Relaxed structures from a DFT study of a free-standing (001) film of 6 cation layers cut from monoclinic (P21/c) Hf0.5Zr0.5O2; Hf and Zr in alternate planes, with 4 H2O taken up on each face per 27 Å² cell

They can include metastable forms, forms that only their symmetry keeps from distorting, and reference structures, such as a clean host or a free molecule. Many lattices were held, and may come from another functional. Learned potentials proposed many of the starting structures, and made any amorphous part.

A film (16 H, 6 Hf, 32 O and 6 Zr atoms), relaxed in r2SCAN+rVV10:
60
Lattice="5.1087 0 0 0 5.2076 0 0 0 34.9" pbc="T T F"
H 4.799 2.525 6.995
H 0.032 5.139 7.016
O 4.467 1.66 7.287
O 0.423 4.354 7.444
H 2.93 1.101 7.958
H 1.67 0.138 8.183
H 4.728 1.589 8.244
H 4.942 4.204 8.223
O 2.294 0.767 8.627
H 3.249 3.172 9.23
O 3.917 3.781 9.567
O 4.633 1.211 9.883
H 0.604 5.164 10.133
O 1.201 4.442 10.476
Hf 3.069 0.24 10.717
Zr 0.071 2.741 11.122
O 1.888 1.812 11.333
O 3.621 3.979 12.13
O 4.111 1.274 12.378
O 0.799 3.391 13.089
Hf 2.558 2.396 13.326
Zr 4.784 4.977 13.754
O 1.429 0.82 13.983
O 3.189 3.854 14.734
O 3.692 1.34 14.948
O 0.39 4.385 15.694
Hf 2.147 0.211 15.925
Zr 4.354 2.809 16.354
O 0.996 1.763 16.601
O 2.767 3.941 17.332
O 3.271 1.248 17.544
O 5.072 3.411 18.303
Hf 1.72 2.382 18.529
Zr 3.928 4.983 18.959
O 0.57 0.828 19.209
O 2.346 3.859 19.929
O 2.849 1.346 20.142
O 4.641 4.393 20.92
Hf 1.292 0.217 21.129
Zr 3.518 2.798 21.56
O 0.159 1.787 21.811
O 1.926 3.915 22.5
O 2.415 1.209 22.747
O 4.188 3.378 23.569
Hf 0.894 2.451 23.752
Zr 2.995 4.953 24.181
O 4.881 0.786 24.421
H 0.359 0.06 24.766
O 1.429 3.985 25.004
O 2.135 1.457 25.305
H 2.805 2.06 25.647
O 3.773 4.462 26.303
H 1.338 3.622 26.648
H 1.122 1.029 26.667
H 4.399 5.091 26.743
H 3.141 4.122 26.973
O 0.549 0.874 27.456
O 1.595 3.561 27.608
H 0.945 0.084 27.87
H 1.263 2.698 27.905

A film (16 H, 6 Hf, 32 O and 6 Zr atoms), relaxed in r2SCAN+rVV10:
60
Lattice="5.1087 0 0 0 5.2076 0 0 0 35" pbc="T T F"
H 4.795 2.528 7.014
H 0.029 5.142 7.036
O 4.463 1.662 7.306
O 0.42 4.357 7.463
H 2.926 1.102 7.975
H 1.666 0.14 8.2
H 4.939 4.207 8.242
H 4.724 1.592 8.264
O 2.291 0.768 8.645
H 3.247 3.174 9.247
O 3.915 3.784 9.583
O 4.631 1.214 9.899
H 0.601 5.169 10.153
O 1.198 4.447 10.497
Hf 3.066 0.243 10.733
Zr 0.069 2.744 11.139
O 1.887 1.817 11.347
O 3.619 3.981 12.146
O 4.109 1.277 12.393
O 0.796 3.39 13.107
Hf 2.556 2.399 13.341
Zr 4.783 4.98 13.768
O 1.428 0.82 13.995
O 3.187 3.856 14.748
O 3.691 1.342 14.962
O 0.387 4.39 15.71
Hf 2.146 0.213 15.939
Zr 4.354 2.811 16.366
O 0.998 1.768 16.611
O 2.767 3.943 17.344
O 3.271 1.25 17.556
O 5.071 3.41 18.316
Hf 1.72 2.385 18.542
Zr 3.929 4.985 18.969
O 0.572 0.827 19.219
O 2.347 3.861 19.94
O 2.849 1.347 20.154
O 4.641 4.397 20.933
Hf 1.293 0.218 21.14
Zr 3.519 2.799 21.57
O 0.163 1.791 21.819
O 1.928 3.916 22.51
O 2.417 1.21 22.758
O 4.187 3.374 23.585
Hf 0.896 2.451 23.764
Zr 2.998 4.955 24.191
O 4.887 0.779 24.423
H 0.364 0.052 24.771
O 1.431 3.985 25.013
O 2.143 1.459 25.318
H 2.82 2.062 25.65
O 3.753 4.475 26.333
H 1.125 1.074 26.684
H 1.309 3.659 26.674
H 4.333 5.136 26.778
H 3.058 4.192 26.975
O 0.517 0.94 27.45
O 1.541 3.592 27.638
H 0.555 1.808 27.884
H 1.181 4.427 27.986
